First-principles data

Q: What does harmonic transition-state theory on r²SCAN+rVV10//rev-vdW-DF2 give for HCOOH* dissociating to CHOH* + O* on Ru(10-15) at 1.2 chd/nm² (1.69 nm² cell, chd: 1,3-cyclohexadiene) (remark: the same calculation in rev-vdW-DF2 missed its lab check on clean surfaces' barriers; any barrier to entering the layer is left out)?
A: The log10 of the reactive sticking probability at 300 °C, assuming no blocking by the layer is 0.0.